orthorhombic MnSeO4 (Pnma, no. 62)
functional: r2SCAN+U+rVV10
computed E_gap: 2.47 eV

rhombohedral Li7TaO6 (R3, no. 146)
functional: GW (G0W0 from r2SCAN)
computed E_gap: 7.27 eV

orthorhombic K2PdP2 (Cmcm, no. 63)
functional: PBE
computed E_gap: 1.07 eV

tetragonal KCuMoS4 (P4/n, no. 85)
functional: HSE06
computed E_gap: 1.63 eV